When Al₀.₂₉Si₀.₂₇B₀.₂₃Ca₀.₂₁O₁.₅₃ glass is calculated with r2SCAN with HSE06's shift (remark: a learned potential made the glass), the theoretical Tauc-plot optical bandgap is 6.560 eV and the refractive index (633 nm) is 1.571.

When Ta₀.₆₄Mg₀.₃₆O₁.₉₆ glass is calculated with r2SCAN+rVV10 (remark: a learned potential made the glass), the harmonic vibrational heat capacity per unit mass at 500 K is 0.416 J/(g K) and the harmonic vibrational heat capacity per unit mass at 600 K is 0.432 J/(g K).

We ran HSE06 on antisite zinc on the gallium site in In–Ga–Zn–O glass (14.3 at.% In, 14.3 at.% Ga, 14.3 at.% Zn and 57.1 at.% O) (site-averaged) (remark: this method failed its lab check; a learned potential made the glass) and found that its (-/0) charge transition level above the VBM is 0.77 eV and its (-/0) charge transition level below the CBM is 1.92 eV.

When amorphous Ti60Si20La14Hf6 oxide is calculated with r2SCAN+rVV10 (remark: a learned potential made the glass), the mean Born effective charge of hafnium is 5.33 e, the mean Born effective charge of lanthanum is 4.49 e, the mean Born effective charge of oxygen is -2.36 e, the mean Born effective charge of silicon is 3.72 e and the mean Born effective charge of titanium is 4.83 e.

When Co on W's site in amorphous WO3 (mean over sites) is calculated with HSE06 (remark: this method missed its lab check; a learned potential made the glass; only 3 of 6 sites gave a value), the ε_vert(-1→-2) − E_VBM is 3.52 eV, the vertical charge transition level below the CBM, charge -1 to -2 is 0.25 eV, the ε_vert(-2→-1) − E_VBM is 0.63 eV and the vertical charge transition level below the CBM, charge -2 to -1 is 3.26 eV.

We ran r2SCAN+rVV10 on In₀.₁₈As₀.₂Se₀.₆₂ glass (remark: a learned potential made the glass; this method failed its lab check; its conductivities tend to be low) and found that its κAF(100 K) is 0.155 W/m·K, its κAF(150 K) is 0.166 W/m·K, its κAF(200 K) is 0.170 W/m·K, its κAF(250 K) is 0.173 W/m·K, its κAF(400 K) is 0.175 W/m·K and its κAF(500 K) is 0.176 W/m·K.

When electrons trapped by the film itself in Al–N glass (50 at.% Al and 50 at.% N) (site-averaged) is calculated with HSE06 (remark: this method missed its lab check in oxides; a learned potential made the glass; often inside a band), the ε_vert(-1→-2) − E_VBM is 4.32 eV and the vertical charge transition level below the CBM, charge -1 to -2 is -0.82 eV.

When Zr₀.₆Sr₀.₄O₁.₆ glass is calculated with r2SCAN+rVV10 (remark: a learned potential made the glass), the harmonic vibrational heat capacity per unit mass at 100 K is 0.201 J/(g K), the harmonic vibrational heat capacity per unit mass at 150 K is 0.295 J/(g K), the harmonic vibrational heat capacity per unit mass at 200 K is 0.365 J/(g K), the harmonic vibrational heat capacity per unit mass at 250 K is 0.413 J/(g K), the harmonic vibrational heat capacity per unit mass at room temperature is 0.448 J/(g K) and the harmonic vibrational heat capacity per unit mass at 400 K is 0.490 J/(g K).

When non-crystalline Zr₀.₆₇Co₀.₃₃ is calculated with r2SCAN (remark: a learned potential made the glass), the harmonic vibrational heat capacity per unit mass at 100 K is 0.219 J/(g K), the harmonic vibrational heat capacity per unit mass at 150 K is 0.263 J/(g K), the harmonic vibrational heat capacity per unit mass at 200 K is 0.282 J/(g K), the harmonic vibrational heat capacity per unit mass at 250 K is 0.291 J/(g K), the harmonic vibrational heat capacity per unit mass at room temperature is 0.297 J/(g K) and the harmonic vibrational heat capacity per unit mass at 400 K is 0.302 J/(g K).

We ran r2SCAN with HSE06's shift on amorphous Sn71Zn22Ga7 oxide (remark: a learned potential made the glass) and found that its refractive index (633 nm) is 2.044.

We ran r2SCAN+rVV10 on Al₀.₆₅Hf₀.₃₅O₁.₆₇₅ glass (remark: a learned potential made the glass) and found that its density is 5.863 g/cc, its elastic modulus is 147.137 GPa, its cation coordination number (mean) is 5.203, its average bond length is 1.933 angstrom and its formation energy relative to the pure elements is -3.401 eV atom⁻¹.

We ran r2SCAN+rVV10 on Ge₀.₂₅Te₀.₁₂Se₀.₆₃ glass (remark: a learned potential made the glass) and found that its density is 4.37 g/cc.

We ran r2SCAN on non-crystalline Co₀.₅₂Fe₀.₃₃B₀.₁₅ (remark: a learned potential made the glass) and found that its density is 8.067 g/cc, its mean coordination number (MCN) is 12.335, its average bond length is 2.464 angstrom and its formation energy relative to the pure elements is 0.025 eV atom⁻¹.

We ran r2SCAN on amorphous Fe65B35 (remark: a learned potential made the glass) and found that its density is 7.034 g/cc, its mean coordination number (MCN) is 11.787, its average bond length is 2.376 angstrom and its formation energy relative to the pure elements is -0.044 eV atom⁻¹.

When SiScTiOxNy glass (Si:Sc:Ti = 63:27:10, O:N = 81:19) is calculated with r2SCAN (remark: a learned potential made the glass), the theoretical bandgap with tail states is 2.627 eV.

When La₀.₃₉Hf₀.₃₂Al₀.₂₉O₁.₆₆ glass is calculated with r2SCAN+rVV10 (remark: a learned potential made the glass; this method failed its lab check; its conductivities tend to be low), the κAF(100 K) is 0.375 W/m·K, the κAF(150 K) is 0.517 W/m·K, the κAF(200 K) is 0.621 W/m·K, the κAF(250 K) is 0.695 W/m·K, the κAF(400 K) is 0.811 W/m·K and the κAF(500 K) is 0.846 W/m·K.